InAlP₂ (P-4m2) with 1.56% O substitution for P (3.4×10²⁰ cm⁻³), ordered alloy supercell, periodic charge-neutral doping, pristine r2SCAN lattice constants, SOC not included; TASK on r²SCAN geometries (remark: not checked against measurements); magnetic moment per dopant 1 μB; magnetic moment on O 0.07 μB; magnetic moment on O's neighbors 0.19 μB
carbon-doped InAlP₂ (P-4m2) containing 6.8×10²⁰ cm⁻³ of substitutional C_Al (6.25% of that sublattice), chemically ordered alloy, supercell of neutral dopants, lattice constants from undoped r2SCAN, m dopant site, SOC not included; TASK on r²SCAN geometries (remark: not checked against measurements; another form is close in energy, and other methods may prefer it); magnetic moment per dopant 1 μB; magnetic moment on C 0.38 μB; magnetic moment on C's neighbors 0.01 μB
Mg-doped SiGe (F-43m, 7.3×10²⁰ cm⁻³, 3.12% of Si sites substituted), ordered alloy supercell, periodic charge-neutral doping, pristine r2SCAN lattice constants, SOC not included; LAK on r²SCAN geometries (remark: not checked against measurements; its carriers are neither clearly free nor bound); magnetic moment per dopant 1.55 μB; magnetic moment on Mg 0.04 μB; magnetic moment on Mg's neighbors 0.42 μB
W-doped MgZnO₂ (Pmc2₁), 12.5% W_Mg, 2.6×10²¹ cm⁻³, ordered alloy supercell, periodic charge-neutral doping, pristine r2SCAN lattice constants, SOC not included; HSE06 on r²SCAN geometries (remark: not checked against measurements; the host is distorted throughout the cell); magnetic moment per dopant 2 μB; magnetic moment on W 1.38 μB; magnetic moment on W's neighbors 0.20 μB
O-doped AlSb (F-43m, 2.7×10²⁰ cm⁻³, 1.56% of Sb sites substituted), neutral-dopant supercell, cell held at the pristine r2SCAN+rVV10 lattice, point symmetry 3m at the site, spin-orbit coupling omitted; LAK on r²SCAN geometries (remark: not checked against measurements); magnetic moment per dopant 1 μB; magnetic moment on O 0.04 μB; magnetic moment on O's neighbors 0.17 μB
InAlP2 (P-4m2) with C on 12.5% of the In sites (1.4×10²¹ cm⁻³), ordered alloy, periodic array of neutral dopants, at the undoped r2SCAN lattice, site symmetry m, no spin-orbit coupling; HSE06 on r²SCAN geometries (remark: not checked against measurements; another form is close in energy, and other methods may prefer it); magnetic moment per dopant 1 μB; magnetic moment on C 0.35 μB; magnetic moment on C's neighbors 0.05 μB
AlN (P63mc) with Te on 2.78% of the N sites (1.3×10²¹ cm⁻³), periodic array of neutral dopants, at the undoped r2SCAN lattice, site symmetry m, no spin-orbit coupling; r2SCAN meta-GGA (remark: not checked against measurements); magnetic moment per dopant 1 μB; magnetic moment on Te 0.00 μB; magnetic moment on Te's neighbors 0.14 μB
BN in the cubic F-43m structure with 3.12% of the B atoms replaced by C (2.7×10²¹ cm⁻³), periodic dopant array, charge state q = 0, cell fixed to the undoped r2SCAN lattice, local symmetry 3m, no SOC; LAK on r²SCAN geometries (remark: not checked against measurements); magnetic moment per dopant 1 μB; magnetic moment on C 0.46 μB; magnetic moment on C's neighbors 0.12 μB
GaN (hexagonal, P63mc) with 2.78% Ti occupancy on the Ga site (1.2×10²¹ cm⁻³), periodic array of neutral dopants, undoped r2SCAN lattice, site symmetry m, no SOC; r2SCAN meta-GGA (remark: not checked against measurements; another form is close in energy, and other methods may prefer it; dopant states pin the Fermi level, so the carrier count is an estimate); magnetic moment per dopant 0.89 μB; magnetic moment on Ti 0.74 μB; magnetic moment on Ti's neighbors -0.04 μB
InAs (F-43m) with Pb on 3.12% of the In sites (5.6×10²⁰ cm⁻³), periodic array of neutral dopants, at the undoped r2SCAN+rVV10 lattice, site symmetry -43m; r2SCAN meta-GGA (remark: not checked against measurements; the moment in the relaxation may come from a coarse k-mesh); magnetic moment per dopant 0.69 μB
diamond (Fd-3m) with Al on 1.56% of the C sites (2.8×10²¹ cm⁻³), periodic array of neutral dopants, at the undoped r2SCAN lattice, no spin-orbit coupling; HSE06 on r²SCAN geometries (remark: not checked against measurements; unreliable, as the coarse k-mesh may polarize the carriers falsely; its carriers are neither clearly free nor bound); magnetic moment per dopant 0.81 μB; magnetic moment on Al 0.08 μB; magnetic moment on Al's neighbors 0.26 μB
tungsten-doped rutile GeO₂ (P42/mnm), 4.17% Ge-site substitution, 1.5×10²¹ cm⁻³, q = 0 dopants in a periodic supercell, undoped-host r2SCAN lattice parameters, site symmetry D2h, scalar-relativistic; r2SCAN meta-GGA (remark: not checked against measurements; another form is close in energy, and other methods may prefer it; dopant states pin the Fermi level, so the carrier count is an estimate); magnetic moment per dopant 1.94 μB; magnetic moment on W 1.46 μB; magnetic moment on W's neighbors 0.05 μB